Crystal & Space group & Case & measured & Functional & Remark & Result \\
\hline
F on O's site in a stack of amorphous ZrO2 between Pt(111) electrodes & - & 2.4 Å from the electrode's outer plane at interface 1, at a site bonded to 1 Pt + 3 Zr, 9.9×10¹³ per cm² & - & HSE & one site in one model; includes a wider rearrangement of the stack; another form of the defect shifts it differently; run without spin; only its sign was checked against measurements & electron barrier shift (positive for an increase in effective work function) -0.03 eV \\
Si(100)-(2×1) with 0.5 ML NH$_2$ and 0.5 ML H (one of each on every dimer, NH$_2$ all on one side of the row) & - & band of the Si-H stretch of SiH bonded to three Si (4 modes per cell), 1.2 nm² surface cell & - & GGA-PBEsol & - & intensity-weighted mean harmonic frequency 2066 1/cm \\
amorphous InGaZnO4 of low density (4.75 g/cm³) & - & O atom (bonded to 4 Zn; 3.62 Å from the defect) at an O vacancy (charge +2; the missing O was bonded to 1 In and 2 Ga; nearest metals In at 2.5 Å, Ga at 2.6 Å, Ga at 2.8 Å, Zn at 3.3 Å and Zn at 3.3 Å) & - & LAK on r2SCAN geometries & such values missed their lab check; a learned potential made the glass & NQCC C_Q for ¹⁷O 2.60 MHz \\
Ir(111) with a quarter monolayer of O adsorbed at fcc hollows in a (2×2) pattern & - & surface O atom (bonded to Ir, and to C of the adsorbate; 0.7 Å above the adsorbate-free surface's top heavy atom) beside intact adsorbed acetylacetone (enol), surface coverage 0.98 nm⁻² & - & r2SCAN+rVV10 & a bond of the surface opens & r(O-Ir) 1.99 Å; oxygen–carbon bond distance to the adsorbate 1.35 Å \\
tetragonal (P42/nmc) HfO2 with In on 12.5% of the cation sites and Ta on 12.5% of the cation sites & - & stress-free, one quasi-random Hf24In4Ta4O64 cell & - & LDA & not checked against measurements; the tetragonal cell is distorted, and is tetragonal only on average & mean high-frequency relative permittivity 5.25 \\
KCu$_2$Se$_2$ & #139 & r²SCAN geometry & - & LAK & - & resistivity–mean free path product for transport along a, constant-λ approximation 17.6 ×10⁻¹⁶ Ω m²; ρλ along the c axis at constant λ 98.2 ×10⁻¹⁶ Ω m²; product of bulk resistivity and electron mean free path ρ$_{0λ}$ (constant λ, conductivity averaged over directions) 24.3 ×10⁻¹⁶ Ω m² \\
Al$_5$Mo & #167 & disorder due to antisite defects, long-range atomic order -0.01, ordered limit 1, random limit 0 & - & GGA-PBEsol & a cell changed shape, which a film might not allow & r.m.s. atomic displacement √⟨u²⟩ relative to the lattice sites 0.15 Å; largest principal strain against the perfect crystal at equal volume (in any cell, uncertain by up to 2 points) 4.8 % \\
one Sb atom on suspended graphene with a V2 defect whose 4 dangling-bond atoms are exchanged alternately for N and O & - & - & - & r2SCAN+rVV10 & this method missed its lab check & E$_{bind}$ at the most favourable binding site, free-atom reference, positive when bound 1.05 eV; transition-state energy relative to the isolated atom, for passage through the sheet 1.31 eV; relative energy of the deepest site (zero: Sb atom in its bulk) 1.74 eV; transition-state energy for passing through the sheet, relative to bulk Sb 4.10 eV; energy of the lowest-energy site referenced to the adatom on the pristine sheet -0.88 eV; E$_{TS}$ for penetration vs. adatom on the pristine sheet 1.48 eV \\
bare m-HfO$_2$(001) surface & - & ordered monolayer of the sulfonic acid C18H38O3S (R-SO3H → RSO3* + H*, R = octadecyl, H* on a surface anion), Γ = 2.53 molecules nm⁻², 2/cell & - & optB88-vdW on rev-vdW-DF2 geometries & this kind of calculation missed its lab check; such changes were mostly too negative; includes a rearrangement of the surface & work function shift ΔΦ on coating (vacuum-level step, excluding band bending) -1.29 eV \\
CuAl2 & I4/mcm & Hf on Cu's site & - & PBEsol on r2SCAN geometries & not checked against measurements & solution energy of Hf relative to bulk Hf and bulk Cu 1.94 eV \\
amorphous indium gallium zinc oxide with an atomic ratio of In:Ga:Zn = 1:3:6 & - & O atom (bonded to 2 In, 1 Ga and 1 Zn; 3.23 Å from the defect) at an O vacancy (charge +2; the missing O was bonded to 1 In and 2 Zn; nearest metals In at 2.1 Å, Zn at 2.3 Å, Zn at 3.0 Å, Ga at 3.3 Å and Zn at 3.4 Å) & - & LAK on r2SCAN geometries & such values missed their lab check; a learned potential made the glass & NQCC C_Q for ¹⁷O -3.64 MHz \\
hydroxylated ZrO$_2$(-111) in the monoclinic phase, with 4.5 bridging OH/nm² & - & reaction O-H* + Hf(NMe2)4 → O-Hf(NMe2)3* + HNMe2 (Hf(NMe2)4 = tetrakis(dimethylamido)hafnium) at a full inhibitor layer of butanethiol (bound by BuSH + OH* → C4H9S* + H2O; 3.0 per nm²), less one molecule per cell,, 1.33 nm² supercell, gas pressure 10 Pa & - & transition-state theory on r2SCAN+rVV10 & not checked against measurements; an unconfirmed saddle; the separated products may be too high; with estimated vibrations & log10 of the net rate per site in s⁻¹ at 150 °C, ignoring competing reactions 1.0; log10 of the net rate per site in s⁻¹ at 250 °C, ignoring competing reactions -0.7; log10 of the net rate per site in s⁻¹ at 350 °C, ignoring competing reactions -1.9 \\
Ru(0001) slab with an ordered (2×2) overlayer of O adatoms in threefold hcp positions (¼ monolayer) & - & Si atom (bonded to C and 3 Cl) of intact adsorbed Si(nPr)Cl3, surface coverage 0.99 nm⁻² & - & PBEsol ΔSCF on r2SCAN+rVV10 geometries & its lab check passed, but had no case like this; at best metastable, as a reacted form is lower & binding energy E$_b$ of the silicon 2p3/2 level with respect to the Fermi energy after calibration to one experimental line 102.51 eV \\
diamond-cubic Ge & - & H$_\text{i}$, at the measured lattice, charge -1, C3v symmetry, local vibrational mode: the 2nd highest of 2, a bend or wag of H across its bond to Ge, 2-fold degenerate & - & r²SCAN & the cell may be too small & mode kinetic energy fraction on the defect H 0.99 \\
Mo(OH)N adsorbed on the Mo/N-terminated (001) surface of β-Mo$_2$N & - & - & - & rev-vdW-DF2 & this method missed its lab check & formation energy relative to Mo(s), NH$_3$(g), H$_2$O(g) and H$_2$(g) -0.60 eV \\
α-cristobalite SiO$_2$(101) slab with single (Q3) silanols at a coverage of 4.9 nm⁻² & - & adsorbed product of the step O-Zr(C5H5)(NMe2)2* + H2O → O-Zr(C5H5)(NMe2)(OH)* + HNMe2 (earlier: ZrCp(NMe2)3 binds at O-H and loses NMe2 as HNMe2), surface coverage 0.61 nm⁻² & - & r2SCAN on r2SCAN+rVV10 geometries & the product may have lower forms & adsorption-induced vacuum level shift ΔE$_{vac}$ (relative to the surface without adsorbate) -0.56 eV \\
hafnon (HfSiO$_4$) & - & migration of the F$_\text{O}$–V$_\text{O}$ pair, path: the lowest for long-range travel, charge +1 & - & DD-r2SCAN & a rival form or path lies close; not checked against measurements & lowest principal value of the elastic dipole difference, saddle point minus orientation-averaged ground state (positive = expansive) -3.6 eV; ΔP$_2$ (ΔP$_1$ ≤ ΔP$_2$ ≤ ΔP$_3$), principal values of the saddle-point elastic dipole minus the orientation-averaged ground-state dipole, positive = expansive -2.4 eV; highest principal value of the activation elastic dipole tensor (saddle point minus orientation-averaged ground state, positive for expansion) 4.6 eV \\
gaseous Ta(NtBu)(NMe2)3 & - & name: (tert-butylimido)tris(dimethylamido)tantalum & - & ωB97M-V//ωB97X-D3(BJ) & - & cation relaxation energy (E$_{relaxed}$ − E$_{neutral}$ geometry) -0.32 eV \\
clean Cu(111) & - & O atom (in OS; bonded to S, and to Cu of the surface) of reacted SOCl2 (split into OS (on Cu) and 2 × Cl (on Cu)), surface coverage 1.14 nm⁻² & - & r2SCAN ΔSCF on r2SCAN+rVV10 geometries & not checked against measurements; other products may be lower & O 1s BE shift (after adding the work function of the surface without adsorbates, reference: O attached to S in SOCl$_2$ vapor) -4.85 eV; O 1s XPS shift due to initial-state effects, relative to S-bound O in SOCl$_2$ vapor, after adding the work function of the surface without adsorbate -1.20 eV; final-state contribution to the O 1s core-level shift relative to O bonded to S in gas-phase SOCl$_2$, with the work function of the adsorbate-free surface added -3.65 eV \\
4H-SiC & P63mc & Be on C's site, in its lowest form at each charge & SiC (6H, P63mc): defect level above the valence band = 320 meV, or 0.32 eV (for Be, acceptor) & r²SCAN & the same atoms are lower as another defect; the spin is unsure; not checked against measurements & E(-/0) - E$_{VBM}$ 1.38 eV; rate of change with pressure of E$_T$ − E$_V$ for the (0/-1) level 3 meV/GPa; linear pressure coefficient of E$_{CBM}$ − ε(0/-1) -1 meV/GPa \\
lone chromium atom on a free-standing one-layer 1H-WS$_2$ membrane with a top-side S vacancy dimer & - & adatom arriving from the upper side, at its relaxed position & - & r2SCAN+rVV10 & - & Bader charge of Cr 0.72 e; Hirshfeld spin moment of Cr 3.98 μB; M$_{tot}$ 4 μB; minimum Cr–W separation 2.62 Å \\
HfO$_2$:Mg (Pca2₁, 3.12% cation-site substitution, 1.56% of O sites vacant for charge balance) & - & coherent with the (001) plane of the polar phase at +3% biaxial strain, in its own most stable orientation, one SQS supercell (Hf$_{31}$MgO$_{63}$) & - & r2SCAN+rVV10 & not checked against measurements & smallest pseudocubic lattice constant 4.933 Å; intermediate pseudo-cubic cell parameter 5.166 Å; largest of the three pseudocubic cell lengths 5.379 Å \\
(Mg_Al, O_N) defect pair at the 180° domain wall parallel to (10-10) in hexagonal wurtzite AlN & - & zigzag-type IDB*, q = 0, defect coordinates (0.333, 0.667, 0) and (0.333, 0.667, -0.5) referred to the non-polar parent structure, defect coverage of one per 93 Å² of wall, planar wall displacement & - & HSE06 on r2SCAN+rVV10 geometries & not checked against measurements & barrier to the wall stepping through the defect in the more favorable direction 3.025 eV; migration barrier for the domain-wall step through the defect, harder direction 3.194 eV; overall barrier to wall passage through the defect, lower-barrier direction 3.242 eV; E$_a$ for domain-wall motion past the defect (overall, hard direction) 3.679 eV; energy barrier for moving the defect-free domain wall over the same wall area 3.071 eV \\
second transition state in the aqueous cleavage of the Si-H bond of SiH(GeH3)F-H (a cluster model of SiGe) by water & - & 3 further explicit waters, in pure water, associative path; at this point: Si-H breaks and H transfer & - & ωB97M-V/SMD//B3LYP-D4 & - & Wiberg bond index (WBI) for the Si-H bond to the departing group 0.38; IAO charge on the central Si atom 1.18 e; net atomic charge of the leaving H from IAO population analysis -0.27 e \\
1T-HfS$_2$ monolayer, free-standing, with one top-side S point vacancy and one Sb atom & - & adatom arriving from the upper side, at its relaxed position & - & r2SCAN+rVV10 & this method missed its lab check & z coordinate relative to the sheet's mid-plane 2.06 Å \\
clean (100)-oriented TiN surface & - & reaction [C4H9S]* + Ru(EtCp)(dmpd) → dmpd* + [C4H9S]Ru(EtCp) (Ru(EtCp)(dmpd) = (2,4-dimethylpentadienyl)(ethylcyclopentadienyl)ruthenium) at a full inhibitor layer of butanethiol (bound by BuSH → C4H9S* + ½ H2; 5.6 per nm²), less one molecule per cell,, surface cell area 1.78 nm² & - & rev-vdW-DF2//r2SCAN+rVV10 & not checked against measurements; from a constrained structure, not a true saddle; its electronic state is in doubt; the reference layer relaxed to a lower form & activation energy E$_a$ referenced to the adsorbed state 6.08 eV \\
gaseous TaCl(OEt) & - & name: chloro(ethoxo)tantalum & - & ωB97X-D3(BJ) & a ground state's spin is unsure & vibrational zero-point energy 1.954 eV \\
Cu2O(100) with 5.6 bridging OH per nm² (a model of copper's native oxide) & - & bis(ethylcyclopentadienyl)ruthenium adsorbed on a full inhibitor layer of bis(dimethylamino)dimethylsilane (bound by SiMe2(NMe2)2 + H* → SiC4H12N* + C2H7N; 1.4 per nm²), 1.43 nm² cell & - & transition-state theory on rev-vdW-DF2//r2SCAN+rVV10 & not checked against measurements; with estimated vibrations & Arrhenius activation energy of molecular desorption at 250 °C 0.57 eV; log10 of the rate coefficient for molecular desorption in s⁻¹ at 150 °C 11.4; log10 of the rate coefficient for molecular desorption in s⁻¹ at 250 °C 12.7 \\
clean C54-TiSi$_2$(001) & - & O atom (bonded to Si and Ti of the surface) of reacted N2O (split into N2 (on Ti) and O (on Si and Ti)), surface coverage 0.64 nm⁻² & - & RPBE ΔSCF on r2SCAN+rVV10 geometries & its lab check passed, but had no case like this; the thin slab distorts; the surface is metastable, as it has a lower form; other products may be lower & binding energy E$_b$ of the oxygen 1s level with respect to the Fermi energy after calibration to one experimental line 529.86 eV \\
the gas-phase reaction Si(OMe)4 + HF → SiF(OMe)3 + MeOH & - & - & - & transition-state theory on ωB97M-V//PBE0-D3(BJ) & not checked against measurements; the barrier from the reactants' complex may be much higher & log10 k$_{eff}$ (s⁻¹) per molecule at 100 Pa co-reactant pressure and 200 °C -3.4; log10 k$_{eff}$ (s⁻¹) per molecule at 100 Pa co-reactant pressure and 300 °C -2.3; log10 k$_{eff}$ (s⁻¹) per molecule at 100 Pa co-reactant pressure and 400 °C -1.6 \\
unsupported (111) nanosheet comprising 8 cationic layers of m-Hf$_{0.5}$Zr$_{0.5}$O$_2$ (P21/c) & - & Hf planes alternating with Zr planes, H$_2$O coverage: 4 per 49 Å² cell on each face & - & r2SCAN+rVV10 & not checked against measurements; sensitive to the arrangement of H & bulk-referenced out-of-plane strain between cation planes 1 and 2 (labeled from the higher-vacuum-level side) 0.2 %; bulk-referenced out-of-plane strain between cation planes 2 and 3 (labeled from the higher-vacuum-level side) 0.2 %; bulk-referenced out-of-plane strain between cation planes 3 and 4 (labeled from the higher-vacuum-level side) 0.1 %; bulk-referenced out-of-plane strain between cation planes 4 and 5 (labeled from the higher-vacuum-level side) 0.0 %; bulk-referenced out-of-plane strain between cation planes 5 and 6 (labeled from the higher-vacuum-level side) 0.0 %; bulk-referenced out-of-plane strain between cation planes 6 and 7 (labeled from the higher-vacuum-level side) 0.1 % \\
the gas-phase reaction SnCp2 + H2O → SnCp(OH) + CpH & - & - & - & CCSD(T)//PBE0-D3(BJ) & not checked against measurements & ΔH(298 K) of reaction 28.9 kJ/mol \\